With r2SCAN+rVV10, we obtain for the reaction Si-CH3 + NH3 → Si-NH2 + CH4 of one molecule with one Si-CH3 bond in hydrogenated amorphous silicon carbonitride (SiCN:H) with 39% H (modelled as Si36N22C28H54) (at one 1.86 Å bond picked for a low transition state, with the attacked Si bonded to 2 N and 2 C, and the leaving C to 3 H and 1 Si at angles of 110°, 111° and 112° to the bond, with the molecule beside it, before it reacts) (remark: the glass is a bond-switching model) a r(Si_attacked–C_leaving) of 1.86 Å, a distance from the molecule-derived N to the attacked Si site of 4.01 Å, a r(N_mol···H_transferred) of 1.02 Å and a distance between the leaving-group carbon and the transferring hydrogen of 4.32 Å. Calculations on the reaction Si-CH3 + H2 → Si-H + CH4 of one molecule with one Si-CH3 bond in organosilicate glass (SiCOH) with one methyl group to each Si (modelled as Si22C22O33H66) (at one 1.85 Å bond picked for a low transition state, with the attacked Si bonded to 2 O and 2 C, and the leaving C to 3 H and 1 Si at angles of 111°, 111° and 113° to the bond, with the molecule beside it, before it reacts) with r2SCAN+rVV10 (remark: the glass is a bond-switching model) yield a r(Si_attacked–C_leaving) of 1.85 Å, a Si–H distance (attacked atom to the molecule's attacking atom) of 3.79 Å, a d(H_attacking–H_transferred) of 0.75 Å and a distance between the leaving-group carbon and the transferring hydrogen of 3.52 Å.